DFT results

crystal, space group, system, functional, remark, isotropic ¹³⁹La hyperfine coupling a [MHz], axial ¹³⁹La hyperfine coupling b (A∥ = a + 2b) [MHz]
hexagonal La₂O₃, No. 164, "Si_La–V_La complex, charge -1, spin 1/2, about C1 symmetry, nucleus: La with 7 O at 2.37 to 3.04 Å, 3.04 Å from the atom with the most spin", r²SCAN on HSE06 geometries, this charge is never the stable one; the isotropic part lacks core polarization, -0.38, 1.86